DFT results

Within PET-OMat-S (machine-learned potential), GaAuNi2 (Cmmm, #65) is found to have a ΔE_f of -0.17 eV/atom. MgLiN3O6 (R3m, #160) was studied in HSE06, where its calculated E_g^dir equals 4.213 eV. Within PET-OMAD-S (machine-learned potential), Mg6CaSr2N6 (P-31m, #162) is found to have a K_0 of 97 GPa. Cs2SrMg2S4 (C2/m) (+0.8% biaxial strain in the (001) plane) was studied in MACE-MPA-0+D3(BJ) (machine-learned potential), where its energy relative to the unstrained structure equals 0.699 meV atom⁻¹ and its average in-plane stress (tensile positive) equals 0.473 GPa. CdSrRb2Cl6 (Fm-3m, #225) was studied in r²SCAN+D3(BJ), where its V/N equals 31.3 Å³ per atom. Within r2SCAN, Sc5SbAs4 (Immm, #71) is found to have a min. optical phonon freq. at Γ (imag. as negative) of 77.95 cm-1. Al2GaAs3 (P31m, #157) was studied in LDA (remark: doubtful: it includes the strain energy of another functional's geometry), where its ΔE_f equals -0.43 eV/atom. BaPbCl4 (P4/mmm) was studied in LDA (remark: without LO-TO splitting), where its highest optical phonon frequency at Γ equals 211 cm-1.